| compound | space group | system | theory | remark | result |
|---|---|---|---|---|---|
| NH2 adsorbed on Cl-terminated Si(111), with one Cl on each top Si atom | - | coverage 0.87 per nm², reacted: its N on 2 Si, inserted into a surface bond, and in the surface 1 Si-Si bond opened | r2SCAN+rVV10 | not checked against measurements; electrons probably enter the slab's conduction band, so it's sensitive to the cell and method; other products may be lower | reactive adsorption energy from the gas (negative if exothermic) -1.39 eV |
| interstitial sulfur just below the silicon-terminated (112) surface of tetragonal MoSi2 | - | 1.2 × 10¹⁴ S atoms/cm², most stable position down to a depth of 2.15 Å | rev-vdW-DF2 | metastable, as a structure with a displaced host atom lies over 1 eV lower | largest displacement of a host atom 1.07 Å; strain energy of the host lattice 4.51 eV |
| alpha-quartz SiO2 | P3221 | nearest-neighbor As_Si–F_i pair, charge 0, atom: F with 1 As at 1.77 Å, part of the defect | r²SCAN | - | Bader charge of F (ground state) -0.70 e |
| bare GaAs(110) | - | reaction Al(CH3)3(g) → Al(CH3)2* + CH3* (dissociative adsorption; Al(CH3)2 goes to the Ga atom and CH3 to the As atom) at two top atoms that surface each other across a trough (bare Ga and bare As), periodic surface cell, 1.35 nm² | transition-state theory on rev-vdW-DF2//r2SCAN+rVV10 | r2SCAN+rVV10 missed its lab check on barriers | log10 of the rate constant of crossing the barrier in s⁻¹ (from the adsorbed state, 400 °C) -1.5; log10 of the rate constant of crossing the barrier in s⁻¹ (from the adsorbed state, 550 °C) 1.2; log10 of the rate constant of crossing the barrier in s⁻¹ (from the adsorbed state, 700 °C) 3.1 |
| step from cyclo[C(CHC)CHCHCHCH]* and O* (initial state) to cyclo[C(CHC)CCHCHCH]* and OH* (final state) on the Ru(0001) facet | - | - | harmonic transition-state theory on RPBE//rev-vdW-DF2 | - | log10 of the forward rate constant in s⁻¹ (200 °C, per site at unit coverages) -6.3; log10 of the forward rate constant in s⁻¹ (300 °C, per site at unit coverages) -3.0; log10 of the forward rate constant in s⁻¹ (400 °C, per site at unit coverages) -0.6; log10 of the backward rate constant in s⁻¹ (300 °C, per site at unit coverages) 7.8 |
| Σ21 (4-21)[11-2] symmetric tilt grain boundary in rock-salt TiC | - | - | RPBE | not checked against measurements | grain boundary energy 2.235 J/m² |
| fluorinated monoclinic HfO2(-111), with 18.3 F per nm² | - | reaction HfCl3* + F* + SiCl4(g) → HfCl4* + SiFCl3(g) at a top Hf atom (originally bonded to already come out onto the surface, 6.3 Å from its site, and has 6 F), in a rebuilt form of the surface, 1.31 nm² cell | rev-vdW-DF2//r2SCAN+rVV10 | not checked against measurements; a state may be metastable; includes a rearrangement of the surface; the surface has many rebuilt forms, and lower ones may exist; the surface is metastable, as it has a lower form | reaction energy of the ligand's uptake 0.10 eV |
| the gas-phase dissociative electron attachment e⁻ + RuFCl3 → RuFCl2 + Cl⁻ | - | - | B2GP-PLYP-D3(BJ)//ωB97X-D3(BJ) | not checked against measurements; a ground state's spin is unsure; an electronic state is unsure | thermochemical threshold energy at 0 K -1.04 eV |
| Si2H6 on the (110) surface of molybdenum precovered with 5.3 chlorine atoms per nm² | - | cell cross-section 1.12 nm^2 | rev-vdW-DF2 | this method missed its lab check on clean surfaces; an adsorbate has partly split; it may split as it lands | adsorption energy (negative if bound) -2.67 eV |
| polar Pca2₁ HfO2 containing Al on 6.25% of cation sites together with compensating O-site vacancies on 1.56% of O sites | - | coherent with the (111) plane of the polar phase at +3% biaxial strain, in its own most stable orientation, one SQS supercell (Hf30Al2O63) | GGA-PBEsol | not checked against measurements; the best-oriented polar phase is strongly distorted | shortest edge of the pseudocubic cell 5.064 Å; middle edge of the pseudocubic cell 5.107 Å; longest edge of the pseudocubic cell 5.217 Å |
| gas-phase reaction In(NEtMe)3 + H2O → In(NEtMe)2(OH) + HNEtMe | - | - | ωB97M-V//PBE0-D3(BJ) | not checked against measurements; the saddle lies below the separated products; the reactants first form a complex; the barrier from the reactants' complex may be much higher | activation enthalpy at 298 K (one step, from separated reactants) -50.6 kJ/mol; Gibbs energy of activation at 298 K and 1 bar (one step, from separated reactants) -3 kJ/mol; Gibbs energy of activation at 500 K and 1 bar (one step, from separated reactants) 31 kJ/mol; Gibbs energy of activation at 700 K and 1 bar (one step, from separated reactants) 64 kJ/mol |
| appearance of F⁺ from gaseous IrO2F under electron impact (co-products: IrO2 + 2 e⁻) | - | - | PBE0-D3(BJ)//ωB97X-D3(BJ) | not checked against measurements | thermochemical threshold energy at 0 K 21.44 eV |
| bare W(110) | - | ordered monolayer of the phosphonic acid C11H25O4P (R-PO(OH)2 → RPO3H* + ½ H2, R = 11-hydroxyundecyl), 3.54 molecules per nm², 1 per cell | rev-vdW-DF2 | - | number of gauche bonds in the tails 0 per cell; mean number of bonds to the surface 2 per molecule; mean bond length from the molecule's O to the surface's W 2.14 Å |
| interstitial H near the interface of amorphous HfO2 on amorphous SiO2 | - | 4.0 Å into the amorphous HfO2 from interface 2, bonded to 1 O at charge +1, bonded to 3 Hf at charge -1 | HSE | one site in one model; its depth differs with its charge; this method missed its lab check | transition level above valence band of amorphous HfO2 (+1/-1) 4.01 eV; transition level below conduction band of amorphous HfO2 (+1/-1) 1.54 eV; transition level above valence band of amorphous SiO2 (+1/-1) 4.54 eV; transition level below conduction band of amorphous SiO2 (+1/-1) 2.93 eV |
| NH2/NH-terminated amorphous Si3N4 (4.3 NH2/nm², 4.3 NH/nm²) | - | reaction Ru(PhEt)(Et-chd) → Ru(PhEt)* + Et-chd (Ru(PhEt)(Et-chd) = (1-ethyl-1,4-cyclohexadiene)(ethylbenzene)ruthenium) at a full inhibitor layer of acetic acid (bound by AcOH + NH2* → C2H3O2* + NH3; 4.3 per nm²), at a gas pressure of 10 Pa, in a 1.16 nm² simulation cell | transition-state theory on HSE06-D3(BJ)//r2SCAN+rVV10 | not checked against measurements; crowded by its periodic images; from a constrained structure, not a true saddle; its edge-sharing tetrahedra may be unusually reactive; one patch of a glass that a learned potential made; the products lie above the transition state; the slab has a lower form; with estimated vibrations | log10 of the rate constant of the reaction from the adsorbed state in s⁻¹ (250 °C) -10.2 |
| monoclinic HfO2 | P21/c | P on Hf's site, charge -1, P relaxed off the site, no free-carrier scattering, 1e20 defects/cm³, averaged over directions | PBEsol (partly with r2SCAN force constants) + T-matrix and Boltzmann transport | the same calculation in r2SCAN missed its lab check on dopants that give free carriers; the defect's scattering is probably a little low; the host's anharmonic force constants fit less well than usual | lattice thermal conductivity at 300 K (free paths limited by boundaries to 20 nm) 4.66 W/(m K); lattice thermal conductivity at 300 K (free paths limited by boundaries to 100 nm) 7.10 W/(m K); lattice thermal conductivity at 300 K (free paths limited by boundaries to 1000 nm) 9.86 W/(m K) |
| neutral Ag atom interacting with a neutral Os atom in vacuum | - | energies in the center-of-mass system, collision at zero impact parameter, lowest state found | scalar-relativistic PBE0 | not checked against measurements | distance of closest approach (at 300 eV) 0.969 Å; distance of closest approach (at 1000 eV) 0.736 Å; distance of closest approach (at 3000 eV) 0.542 Å |
| non-crystalline In–Ga–Zn oxide with [In]:[Ga]:[Zn] = 1:3:6 | - | O atom (bonded to 2 In and 1 Ga at 1.84 to 2.20 Å), no defects, quench #3 | r²SCAN | such values missed their lab check; a learned potential made the glass | quadrupole coupling C_Q of ¹⁷O 5.41 MHz; field-gradient asymmetry η 0.51 |
| non-crystalline InGaZnO4 | - | Zn atom (neighbours O at 1.97, 1.99 and 2.00 Å; H at 1.63 Å; nearest metal Zn at 2.71 Å; 1.63 Å from the defect) at an O vacancy holding two H (charge +1; as two H on metals; the missing O was bonded to 1 Ga and 3 Zn; nearest metals Zn at 1.8 Å, Zn at 1.9 Å, Zn at 2.6 Å, Ga at 3.1 Å and In at 3.4 Å) | HSE06 on r2SCAN geometries | a learned potential made the glass; the structure isn't a minimum in HSE06; this form is never the stable one in HSE06 | net s spin on the atom (in its PAW sphere) 0.009 electrons; net p spin on the atom (in its PAW sphere) 0.013 electrons; net d spin on the atom (in its PAW sphere) 0.004 electrons |
| C in place of O with additional F near the interface of amorphous SiO2 atop amorphous InGaZnO4 in model 2 | - | depth in a-InGaZnO4 = 4.0 Å, relative to interface 1 | HISS | one site in one model; shallow levels aren't counted; includes a wider rearrangement of the stack | stable charge with the Fermi level at the VBM of amorphous InGaZnO4 3 e; stable charge with the Fermi level at the CBM of amorphous InGaZnO4 1 e |
| rock salt AlN with Zn on 4.17% of the cation sites and Si on 4.17% of the cation sites | - | stress-free, one quasi-random Al44Zn2Si2N48 cell | HSE06 on r2SCAN+rVV10 geometries | not checked against measurements | highest filled level relative to the wurtzite phase's (aligned at the anions) 0.67 eV; lowest empty level relative to the wurtzite phase's (aligned at the anions) 0.66 eV |
| interstitial H near the Si(001)/Si3N4 interface | - | 8.5 Å deep in the Si from interface 1, bonds to 2 Si at charge +1 vs. 1 Si at charge -1 | HSE | one site in one model; a metastable level; this method missed its lab check | transition level above valence band of amorphous Si3N4 (0/-1) 2.32 eV; transition level below conduction band of amorphous Si3N4 (0/-1) 2.12 eV |
| an O vacancy near the interface of amorphous Hf0.5Zr0.5O2 on amorphous SiO2 | - | 3.1 Å into the amorphous SiO2 from interface 1, at a site bonded to 2 Si | HSE | one site in one model; this method missed its lab check | isotropic Si-29 hyperfine coupling of the atom with the most spin (charge state +1) -1260.2 MHz |
| Si substituting for Ni at the coincidence interface of Pnma NiSi(010) with Ta-terminated WC-type TaN(0001) | - | 5:19 surface-cell coincidence at 7.4° rotation, TaN strained by 3.5% and -3%, one antisite atom per 1.42 nm² | GGA-PBEsol | the same calculation in r2SCAN missed its lab check; an idealized interface, with no sites tried inside the TaN; a lower, rearranged form on a fracture surface isn't counted; the conductor would break within itself first | Rice-Wang change in the work of separation per antisite atom (negative if embrittling) (antisite atom on the NiSi fracture surface) -0.31 eV |